We ran r²SCAN on tetragonal Ir3Cu (space group P4/mmm) and found that its unit-cell parameter a is 2.719 angstrom and its lattice constant c is 7.365 angstrom.

We ran GGA-PBEsol on neutral V_Al (site 3 of 4) in monoclinic FeAl5 (space group P2_1/m) (36-atom cell, Fe-rich) and found that its formation energy is 1.2 eV.

We ran SevenNet-l3i5 (machine-learned potential) on P_Se (site 4 of 4) in trigonal Pt5SSe4Te5 (space group P3m1) (1 in 12) (remark: doubtful: it includes the strain energy of another functional's geometry) and found that its ΔE_sub is 0.0 eV.

We ran GGA-PBEsol on tetragonal Ni5CuAl4 (space group P4/mmm) and found that its lowest optical phonon frequency at Γ (imaginary shown as negative) is 96.68 cm-1.

We ran WC on neutral Cu_i in rhombohedral Au2SnSb2 (space group R-3m) (35-atom cell) and found that its mean density of states in a window of roughly ±0.4 eV centred on EF is 0.472 states/eV per atom.

We ran r²SCAN on P_S in tetragonal AgCu2TiS4 (space group I-42m) (1 in 16) and found that its average distance from the dopant site to its 4 nearest neighbors is 2.291 angstrom and its per-atom volume change ΔV/V0 is -3.008 %.

We ran LDA on rhombohedral Sb4Se3 (space group R-3m) and found that its mean density of states in a window of roughly ±0.4 eV centred on EF is 0.116 states/eV per atom.

We ran GGA-PBEsol on tetragonal Sr3Zr2RuO9 (space group P4/mmm) and found that its mean density of states in a window of roughly ±0.4 eV centred on EF is 0.223 states/eV per atom and its spin polarization near the Fermi level is -10.46 %.